The (001) surface plane of potassium copper aluminum fluoride (KCuAlF6) [Pnma] (K termination above 3 F, from the bulk band edges) was studied in DFT-r2SCAN, where its ionization energy equals 6.02 eV. The (11-1) surface plane of Cu2Ga2Te3S [C2] (GaTe termination above Te, from the bulk band edges) was studied in DFT-HSE06, where its ionization energy equals 5.37 eV. The (001) surface plane of intermetallic LiSrBi [Pnma] (Sr termination above Bi, from the bulk band edges) was studied in DFT-HSE06, where its ionization energy equals 2.29 eV. Within DFT-r2SCAN, the (100) surface plane of kyanite (Al2SiO5) (O (out of AlO) termination above Al (out of AlO) and O, from the bulk band edges) is found to have an ionization energy of 8.43 eV. Within DFT-HSE06, the (101) surface plane of barium indium phosphide (Ba3InP3) [Pnma] (Ba (out of Ba2P) termination above BaP (out of Ba2P) and P, from the bulk band edges) is found to have an ionization energy of 2.64 eV. Within r2SCAN+rVV10, the (0001) surface plane of WSeS [P-3m1] (Se termination above W, from the bulk band edges) is found to have an ionization energy of 4.69 eV. Within DFT-r2SCAN, the (11-23) surface plane of lanthanum iridium silicide (LaIr3Si7) [R-3c] (Si termination above 2 Si, from the bulk band edges) is found to have an ionization energy of 4.40 eV. Within DFT-HSE06, the (10-10) surface of Ba3P6O6N8 [P-3] (ending in P over O, from the bulk band edges) is found to have an ionization energy of 5.73 eV. The (001) surface plane of HoBi2O4Br [P4/mmm] (a half-occupied layer of Br termination above Bi, from the bulk band edges) was studied in DFT-HSE06 (remark: 4f levels left out), where its ionization energy equals 7.37 eV. Within r2SCAN+U, the (20-1) surface plane of aluminum tungsten oxide (AlWO4) [C2/m] (O termination above O and Al, from the bulk band edges) is found to have an ionization energy of 7.44 eV. Within DFT-HSE06, the (001) surface of Cd2OS [I-42d] (ending in half a plane of Cd over OS, from the bulk band edges) is found to have an ionization energy of 6.07 eV. The (100) surface of NaMgAs [P4/nmm] (ending in NaMgAs over NaMgAs, from the bulk band edges) was studied in DFT-r2SCAN, where its ionization energy equals 4.49 eV.